Calculated properties

Crystal, Space group, Theory, Formation enthalpy [eV per atom]
SrIn5, P6/mmm, r²SCAN+rVV10, -0.3